- YLu2ScO6 (P1): r2SCAN electron effective mass 0.51 electron masses
- CuGeSbTe (R3m), on the lattice of CuGeAsTe: PBEsol density of states within about 0.2 eV of the Fermi level 0.176 states/eV per atom, mean Fermi velocity 5.691 10⁵ m/s